Computed values

compound; symmetry; functional; computed bandgap [eV]
ThCuAl2; Cmcm; r2SCAN; 0.00
Sc2Ta3Ge4; Pnma; r2SCAN; 0.00
Cs2GeTe4; Pnma; HSE06; 1.01
YMnW2O8; Pc; r2SCAN+U; 1.57